compound & symmetry & functional & result \\
\hline
NaMnFe3W2O12 & R3 & r²SCAN+U & bulk modulus 117 GPa \\
CuAlMo$_2$N$_4$ & R-3m, No. 166 & r²SCAN & formation energy -0.7 eV/atom \\
MnZn$_2$Ga$_2$P$_4$ & Cm, No. 8 & r²SCAN+rVV10 & volume 18 Å³/atom \\
Cd$_3$In$_2$S$_6$ & R3, No. 146 & r²SCAN+rVV10 & net magnetic moment 0.0 μB/atom \\